AuAl2 in Fm-3m, randomly placed Al atoms on Au sites, 5.8 per 100 lattice sites, or 17% of the Au sites / DFT-PBEsol / closest Au···Au contact 4.22 Å / shortest Au–Al distance 2.56 Å / closest Al···Al contact 2.62 Å